DFT results

| compound | space group | case | functional | remark | result |
|---|---|---|---|---|---|
| an isolated pair of neutral C and I atoms | - | lowest electronic state found | scalar-relativistic r2SCAN | - | highest occupied orbital energy (0.2 Å apart) -3.38 eV; highest occupied orbital energy (0.25 Å apart) -3.99 eV; highest occupied orbital energy (0.3 Å apart) -3.42 eV; highest occupied orbital energy (0.35 Å apart) -1.97 eV; highest occupied orbital energy (0.4 Å apart) -3.12 eV; highest occupied orbital energy (0.45 Å apart) -3.15 eV |
| amorphous InGaZnO4 of low density (4.75 g/cm³) | - | In atom (with a share of the trapped electrons; neighbours O at 2.12, 2.18 and 2.18 Å; nearest metal Zn at 2.49 Å; 4.74 Å from the defect) at interstitial H (charge -1; as a hydroxyl; nearest metals Zn at 2.4 Å, In at 2.7 Å, In at 2.8 Å, Zn at 2.9 Å and In at 2.9 Å) | DFT (r2SCAN) | a learned potential made the glass; metals trap two of the electrons, and in HSE06 such forms are almost never as stable as charge +1; includes a lasting rearrangement of the glass | gain of s electrons in the atom's sphere (relative to the same atom without the defect) 0.20 |
| single Mo adatom at a close-packed Mo(110) step with Ge occupying half of the edge sites in alternation | - | - | transition-state theory on RPBE with r2SCAN+rVV10's prefactor | the same calculation in r2SCAN+rVV10 missed its lab check on barriers; the adatom is metastable, as it's lower once it enters or rearranges the surface; the added element's arrangement is assumed | rate per path of hopping along the step's foot (25 °C) 42 s⁻¹; rate per path of hopping along the step's foot (100 °C) 6300 s⁻¹; rate per path of hopping along the step's foot (250 °C) 1.9e+06 s⁻¹; rate per path of hopping along the step's foot (400 °C) 4.6e+07 s⁻¹ |
| an O vacancy with added N near the interface of amorphous Al2O3 on amorphous In3GaZn2O8 | - | 5.2 Å into the amorphous Al2O3 from interface 1 | hybrid DFT (HSE06) | one site in one model; this method missed its lab check | isotropic N-14 hyperfine coupling of the atom with the most spin (charge state 0) 24.5 MHz |
| stack of MoSe2, MoSe2 and WSe2 (bottom to top) in AbA BcB CbC stacking | - | site order bottom to top, uppercase = anion, coherently strained layers | r2SCAN+rVV10 | not checked against measurements | lattice constant 3.303 Å; biaxial strain of the MoSe2 layer 0.01 %; biaxial strain of the WSe2 layer -0.02 %; interlayer binding energy (per interface) 21.87 meV/Å²; electrostatic potential step (vacuum above minus below) -13.9 mV; out-of-plane 2D polarization (positive upward) -0.123 pC/m |
| ZnO | - | V(Zn)-V(O), charge +2, spin 1, about Cs symmetry, nucleus: Zn with 4 O at 1.94 to 2.01 Å, 2.01 Å from the atom with the most spin, mean of 2 alike, the higher in isotropic coupling's size of 2 such | r2SCAN on HSE06 geometries | - | quadrupole coupling eQVzz/h of ⁶⁷Zn 11.3 MHz; net spin on the atom (in its Voronoi cell) 0.017 electrons |
| gaseous SiMeF2 | - | name: difluoro(methyl)silicon | binary-encounter-Bethe (BEB) theory on Hartree-Fock orbitals with an ωB97M-V threshold | not checked against measurements | total electron-impact ionization cross section at 70 eV 6.98 Å²; total electron-impact ionization cross section at 100 eV 7.10 Å²; total electron-impact ionization cross section at 200 eV 6.03 Å²; total electron-impact ionization cross section at 500 eV 3.75 Å²; total electron-impact ionization cross section at 1000 eV 2.33 Å² |
| two-atom system of uncharged Cl and Au in free space | - | interaction energy as a fraction of the bare internuclear repulsion, lowest state identified | scalar-relativistic r2SCAN | not checked against measurements | screening function (1.3 Å apart) 0.00225; screening function (1.4 Å apart) 0.00145; screening function (1.5 Å apart) 0.000868; screening function (1.6 Å apart) 0.000449; screening function (1.8 Å apart) -5.09e-05; screening function (2 Å apart) -0.000274 |
| a 4-layer stack of BN in Ab Ca Bc Cb stacking | - | sites lettered from the bottom, anions in capitals | DFT (LDA) | not checked against measurements | lattice constant (fixed at the lone layer's) 2.489 Å; electrostatic potential step (vacuum above minus below) -298.7 mV; out-of-plane 2D polarization (positive upward) -2.645 pC/m |
| Y2Pt | Pnma | r2SCAN structure, axes b < a < c | r2SCAN + SOC | - | mean Fermi velocity 2.28 ×10⁵ m/s |
| CH3N(CH3)CH2CHN(CH2)CH2* → CH2CHN(CH2)CH2* + N(CH3)2* on Si-terminated NiSi2(111) | - | - | RPBE//rev-vdW-DF2 | not checked against measurements | reaction energy (each species adsorbed separately) -0.79 eV |
| bare monoclinic HfO2(-111) | - | surface O atom (bonded to 2 Hf, and to Zr of the adsorbate; level with the adsorbate-free surface's top heavy atom) beside intact adsorbed ZrCl4, coverage 0.76 per nm² | PBEsol ΔSCF on r2SCAN+rVV10 geometries | its lab check passed, but had no case like this; partly dissociated, with a bond stretched by over 18% | core-level O 1s binding energy (from the vacuum level of the adsorbate-free surface, calibrated to one measured line) 535.76 eV; core-level O 1s binding-energy shift (relative to the substrate's own line) 0.11 eV |
| aqueous [Cu(NH3)6]²⁺ | - | octahedral, doublet | ωB97M-V/SMD//B3LYP-D4 with no outer waters | - | intrinsic atomic orbital charge on Cu 1.36 e; mean intrinsic atomic orbital charge per ammonia ligand 0.11 e; intrinsic atomic orbital charge on the most positive H 0.333 e; spin population on Cu 0.72 |
| amorphous In-Ga-Zn oxide (In:Ga:Zn = 2:3:1) | - | O atom (bonded to 1 In and 2 Ga at 1.83 to 2.15 Å), defect-free, quenched sample 1 | HSE06 on r2SCAN geometries | such values missed their lab check; a learned potential made the glass | quadrupole coupling C_Q of ¹⁷O 5.61 MHz |
| RhCl(CO)2 adsorbed on Al/Rh-terminated RhAl(110) | - | - | rev-vdW-DF2 | this method missed its lab check; some starts fell apart, so it may be short-lived | adsorption energy (negative if bound) -3.34 eV; formation energy (against Rh(s), CH4(g), H2O(g), HCl(g) and H2(g)) 1.70 eV |
| CH3CH2I* → C2H5* + I* on Ni(111) | - | - | optB88-vdW//rev-vdW-DF2 | the same calculation in rev-vdW-DF2 missed its lab check; only an estimate, as no saddle converged | activation barrier from the adsorbed reactant 0.54 eV; energy of the transition state relative to the gas-phase reactant -0.57 eV |
| single Pt adatom on clean α-Al2O3(0001) | - | - | r2SCAN+rVV10 | - | distance to the nearest O atom (at its lowest site) 1.99 Å; height above the clean surface's outermost atom (at its lowest site) 1.84 Å; Bader charge (at its lowest site) -0.26 e; magnitude of its Hirshfeld spin moment (at its lowest site) 0.00 μB |
| reaction Ta(Cp)* + H* → Ta* + CpH* on Si-terminated TaSi2(10-12) | - | - | harmonic transition-state theory on r2SCAN+rVV10//rev-vdW-DF2 | the same calculation in rev-vdW-DF2 missed its lab check on barriers; the saddle is only one stage's, and another may be higher; DFT didn't follow the whole path | log10 of the forward rate constant in s⁻¹ (200 °C, per site at unit coverages) -33.6; log10 of the forward rate constant in s⁻¹ (300 °C, per site at unit coverages) -25.6; log10 of the forward rate constant in s⁻¹ (400 °C, per site at unit coverages) -20.0; log10 of the backward rate constant in s⁻¹ (300 °C, per site at unit coverages) -1.4 |
| wurtzite AlN | P63mc | Na on Al's site, charge -2, no free-carrier scattering, 1e20 defects/cm³ | r2SCAN + T-matrix and Boltzmann transport | this method missed its lab check on dopants that give free carriers; the defect's scattering is probably a little low | lattice thermal conductivity at 300 K (perpendicular to c) 182 W/(m K); lattice thermal conductivity at 300 K (along c) 167 W/(m K) |
| Ir | Fm-3m | interstitial nitrogen paired with off-centre substitutional oxygen on the iridium site, 108-site supercell, N–O distance 2.27 Å, no shared host neighbors, N coordinated by 3 Ir and O by 3 Ir | DFT (r2SCAN) | - | change in the relaxation volume on pairing -1.9 Å³; largest displacement of a host atom 0.18 Å; Bader charge of N -0.71 e; shortest N-Ir distance 1.88 Å; Bader charge of O -0.78 e; shortest O-Ir distance 1.98 Å |
| wurtzite-structure GaN with 33.3% of its cation sites occupied by Y | - | (0001) film, biaxial strain ε = -3%, one Ga32Y16N48 quasirandom cell, no domain walls | DFT-PBEsol | not checked against measurements | piezoelectric constant e33 1.00 C/m²; piezoelectric constant e31 -0.79 C/m²; piezoelectric constant e15 -0.68 C/m²; piezoelectric constant e31,f of a clamped film -1.27 C/m² |
| NiAl | Pm-3m | Mn migration by the vacancy mechanism, on Al's site, paired with a vacancy of Al | PBEsol on r2SCAN geometries | the same calculation in r2SCAN missed its lab check | activation energy of diffusion at a fixed vacancy concentration 2.30 eV |
| gaseous Mg(OtBu)2 | - | - | PBE0-D3(BJ) | - | Mg-O distance (centre to ligand) 1.758 Å; intrinsic atomic orbital charge on the central Mg 1.75 e; Bader charge on the central Mg 1.77 e |
| Sb4 cluster on W(110) | - | adsorption only, no surface reaction | r2SCAN+rVV10 | this method missed its lab check; a much lower form may have been missed; a larger cell may hold a lower, longer shape | energy of the heaped or upright form less the flat-lying form 5.17 eV |
| two-atom system of uncharged O and S in free space | - | lowest state found, E(AB) − E(A) − E(B) | scalar-relativistic LDA | not checked against measurements | interaction energy (0.1 Å apart) 9584.3 eV; interaction energy (0.125 Å apart) 6730.4 eV; interaction energy (0.15 Å apart) 4976.2 eV; interaction energy (0.2 Å apart) 2979.3 eV; interaction energy (0.25 Å apart) 1894.8 eV; interaction energy (0.3 Å apart) 1252.4 eV |
| gaseous OsOCl2 | - | name: dichlorooxoosmium | binary-encounter-Bethe (BEB) theory on Hartree-Fock orbitals with an ωB97M-V threshold | not checked against measurements; Hartree-Fock's electronic state may differ from DFT's | electron-impact ionization rate coefficient (Maxwellian electrons, kT = 2 eV) 2.3e-16 m³/s; electron-impact ionization rate coefficient (Maxwellian electrons, kT = 3 eV) 1.9e-15 m³/s; electron-impact ionization rate coefficient (Maxwellian electrons, kT = 5 eV) 1.4e-14 m³/s; electron-impact ionization rate coefficient (Maxwellian electrons, kT = 10 eV) 7.5e-14 m³/s |
| 4H-SiC | P63mc | H(i)-N(C), C(k) site, total magnetization 1 μ_B (q = +1) and 0 μ_B (q = 0) | r2SCAN + one-dimensional multiphonon theory with HSE06 coupling | one charge is never the lowest (negative U); the carrier changes its orbital on the way; other routes probably dominate; such values missed their lab check badly, and real capture can be far faster | direct multiphonon capture cross-section at 300 K (electron capture at charge +1) 2.5e-21 cm² |
| Mo(110)/a-Al2O3/Mo(110) MIM structure with 6.2 added oxygen atoms per nm² | - | O atom (bonded to 1 Al at 1.88 Å and 3 Mo at 2.06 to 2.17 Å; 1.2 Å outside the electrode's outer plane) in a stack | LAK ΔSCF on r2SCAN geometries | atoms' shifts narrowly missed their lab check; one small model of the interface; the stack has a lower, rebuilt form; the oxide's binding energies are probably too high | core-level O 1s binding energy (from the Fermi level, calibrated to one measured line) 530.76 eV |
| Zr4Al3 | P6/mmm | Al vacancy | RPBE + transition-state theory with r2SCAN vibrations | the same calculation in r2SCAN missed its lab check on diffusion in compounds | log10 of the defect's own diffusion coefficient in cm²/s at 300 °C (in the basal plane) -10.9 |
| o-Hf0.5Zr0.5O2(100)/a-SiO2 heterostructure | - | Hf atom (bonded to 7 O at 2.04 to 2.29 Å; 2.5 Å from the defect's centre; 1.4 Å into the orthorhombic Hf0.5Zr0.5O2 from the interface) at an O vacancy (charge +2; 0.7 Å into the amorphous SiO2 from the interface) in a stack | r2SCAN ΔSCF on HSE06 geometries | atoms' shifts narrowly missed their lab check; one small model of the interface; the alloy is an ordered stand-in; atoms move off their sites; the frozen core made Hf's shifts 21% too large in test molecules | core-level Hf 4f binding-energy shift (relative to the same atom without the defect) 0.29 eV |
| aqueous half-reaction [WO(OH)(H2O)4]²⁺ + H⁺ + e⁻ ⇌ [W(OH)2(H2O)4]²⁺ | - | - | ωB97M-V/SMD//B3LYP-D4 with 12 explicit outer waters | the method's mean absolute error on like measurements is 0.19 V | standard reduction potential vs SHE -0.53 V |
| the gas-phase silylation ScCp3 + SiH4 → Sc(SiH3)Cp2 + CpH | - | - | transition-state theory with Eckart tunneling on PW6B95-D3(BJ)//ωB97X-D3(BJ) | not checked against measurements | log10 of the rate constant in cm³ molecule⁻¹ s⁻¹ (100 °C, high-pressure limit) -27.6; log10 of the rate constant in cm³ molecule⁻¹ s⁻¹ (200 °C, high-pressure limit) -24.5; log10 of the rate constant in cm³ molecule⁻¹ s⁻¹ (300 °C, high-pressure limit) -22.5; log10 of the rate constant in cm³ molecule⁻¹ s⁻¹ (400 °C, high-pressure limit) -21.0 |